Calculated properties

At the r2SCAN meta-GGA level, MgHfPdZn in F-43m shows an electron occupation of the 5d subshell per hafnium atom of 3.6, an EF-referenced center of mass of the occupied Hf 5d partial DOS of -2.09 eV, an electron occupation of the 4d subshell per palladium atom of 9.3, an EF-referenced center of mass of the occupied Pd 4d partial DOS of -3.60 eV, an electron occupation of the 3d subshell per zinc atom of 9.9 and an EF-referenced center of mass of the occupied Zn 3d partial DOS of -7.45 eV.
According to r2SCAN+rVV10, NpP2S6 in P42/m has an electron occupation of the 6d subshell per neptunium atom of 2.3, an electron occupation of the 5f subshell per neptunium atom of 3.9, an occupied Np 5f band center relative to the valence band maximum of -0.89 eV, an electron occupation of the 3p subshell per phosphorus atom of 2.9, an electron occupation of the 3p subshell per sulfur atom of 4.4 and an occupied S 3p band center relative to the valence band maximum of -2.40 eV.
At the r2SCAN meta-GGA level, ScRuSn2 in I4/mmm shows an electron occupation of the 3d subshell per scandium atom of 1.8, an EF-referenced center of mass of the occupied Sc 3d partial DOS of -2.25 eV, an electron occupation of the 4d subshell per ruthenium atom of 7.6, an EF-referenced center of mass of the occupied Ru 4d partial DOS of -2.22 eV, an electron occupation of the 5s subshell per tin atom of 1.5 and an EF-referenced center of mass of the occupied Sn 5s partial DOS of -7.49 eV.
According to r2SCAN+rVV10, CsTaS3 in Pnma has an electron occupation of the 5p subshell per cesium atom of 6.0, an occupied Cs 5p band center relative to the valence band maximum of -7.24 eV, an electron occupation of the 5d subshell per tantalum atom of 3.6, an electron occupation of the 3p subshell per sulfur atom of 4.6 and an occupied S 3p band center relative to the valence band maximum of -1.96 eV.
According to r2SCAN meta-GGA, Ir3Si2 in P-3m1 has an electron occupation of the 5d subshell per iridium atom of 8.1, an EF-referenced center of mass of the occupied Ir 5d partial DOS of -3.58 eV, an electron occupation of the 3p subshell per silicon atom of 2.7 and an EF-referenced center of mass of the occupied Si 3p partial DOS of -5.45 eV.
According to r2SCAN meta-GGA, La2Ni3RuSn4 in P-4m2 has an electron occupation of the 4d subshell per ruthenium atom of 7.5, an EF-referenced center of mass of the occupied Ru 4d partial DOS of -2.01 eV, an electron occupation of the 5s subshell per tin atom of 1.4, an EF-referenced center of mass of the occupied Sn 5s partial DOS of -7.78 eV, an electron occupation of the 5p subshell per tin atom of 2.8 and an EF-referenced center of mass of the occupied Sn 5p partial DOS of -2.97 eV.
According to r2SCAN meta-GGA, LaSiBO5 stillwellite in P3121 has an electron occupation of the 2p subshell per boron atom of 1.0, an occupied B 2p band center relative to the valence band maximum of -6.14 eV, an electron occupation of the 2p subshell per oxygen atom of 5.0 and an occupied O 2p band center relative to the valence band maximum of -3.02 eV.
According to r2SCAN meta-GGA, ScPd6Ga2 in C2/m has an electron occupation of the 3d subshell per scandium atom of 1.7, an EF-referenced center of mass of the occupied Sc 3d partial DOS of -2.89 eV, an electron occupation of the 4d subshell per palladium atom of 9.3, an EF-referenced center of mass of the occupied Pd 4d partial DOS of -3.04 eV, an electron occupation of the 4s subshell per gallium atom of 1.2 and an EF-referenced center of mass of the occupied Ga 4s partial DOS of -7.19 eV.
According to r2SCAN meta-GGA, V2MoGe in P42/mmc has an electron occupation of the 3d subshell per vanadium atom of 4.0, an EF-referenced center of mass of the occupied V 3d partial DOS of -1.48 eV, an electron occupation of the 4d subshell per molybdenum atom of 5.4, an EF-referenced center of mass of the occupied Mo 4d partial DOS of -2.54 eV, an electron occupation of the 4s subshell per germanium atom of 1.3 and an EF-referenced center of mass of the occupied Ge 4s partial DOS of -9.70 eV.
According to r2SCAN meta-GGA, Y3Pt3Ga8 in C2/m has an electron occupation of the 4d subshell per yttrium atom of 2.1, an EF-referenced center of mass of the occupied Y 4d partial DOS of -2.96 eV, an electron occupation of the 5d subshell per platinum atom of 8.9, an EF-referenced center of mass of the occupied Pt 5d partial DOS of -3.91 eV, an electron occupation of the 4s subshell per gallium atom of 1.0 and an EF-referenced center of mass of the occupied Ga 4s partial DOS of -7.04 eV.
At the r2SCAN meta-GGA level, hexagonal palladium silicide shows an electron occupation of the 4d subshell per palladium atom of 9.3, an EF-referenced center of mass of the occupied Pd 4d partial DOS of -3.67 eV, an electron occupation of the 3p subshell per silicon atom of 2.7 and an EF-referenced center of mass of the occupied Si 3p partial DOS of -4.41 eV.
At the r2SCAN meta-GGA level, pyrochlore Pb2Ir2O7 shows an electron occupation of the 6s subshell per lead atom of 1.5, an occupied Pb 6s band center relative to the valence band maximum of -6.80 eV, an electron occupation of the 6p subshell per lead atom of 0.9, an occupied Pb 6p band center relative to the valence band maximum of -4.64 eV, an electron occupation of the 5d subshell per iridium atom of 6.7 and an occupied Ir 5d band center relative to the valence band maximum of -3.31 eV.